Computed values

formula; case; theory; strongest force attracting the AsH species back towards the surface [eV/Å]; Δz(AsH) at peak force [Å]; polar ejection angle θ of AsH at the moment of escape [°]; tangential translational energy of the AsH fragment as it breaks free of the surface [eV]; ro-vibrational KE of AsH upon detachment from the surface [eV]; substrate kinetic energy as AsH escapes from the surface [eV]
GaAs(110) with OH on all top-layer Ga sites and H on all top-layer As sites, one per site; recoil ejection of AsH from the surface, individual trajectory after a 8.669 eV surface-normal kick toward the vacuum on AsH as a whole, linked to the slab by 3 As–Ga bonds, its As located 2.08 Å below the uppermost atom, 1.35 nm² cell at 0 K; r2SCAN molecular dynamics; 3.41; 1.23; 24; 0.20; 0.22; 1.26